DFT results

Crystal	Symmetry	Functional	K/G	Longitudinal wave velocity [km/s]	Transverse sound velocity [km/s]	Average sound velocity [km/s]	θD [K]	Minimum phonon thermal conductivity [W/(m·K)]
C₁₂H₂₀N₁₂Na₂NiO₁₈	P1̄	r²SCAN+rVV10	2.55	5.02	2.55	2.86	410	1.3